Calculated properties

compound  symmetry  system  method  result
ScPt5Zn4 intermetallic  P4/mmm  -  PET-OMat-S (machine-learned potential)  mean atomic volume 15.2 Å^3/atom
Be2Hf  P6/mmm  Sc substituting for Hf, 1 in 12  DFT-HSE06  substitution energy E_sub 0.40 eV
Sr2Ni3 intermetallic  Immm  (100) facet, 6.3 Å thick layer  DFT-r2SCAN  work function φ 2.73 eV
Fe3Ni2 intermetallic  Pmna  (100) facet, 8.0 Å thick layer  DFT-r2SCAN  total magnetic moment per atom 2.00 μB per atom